Compound; Space group; Case; Theory; Remark; Relative energy vs. the wurtzite polymorph [meV/atom]
GaN; P63/mmc; -; DFT (LDA); doubtful: it includes the strain energy of another functional's geometry; 585.9
BeS; Fm-3m; -; rVV10; -; 608.4
wurtzite CdO; P63mc; started as Cmc21; DFT (r2SCAN); -; 0.000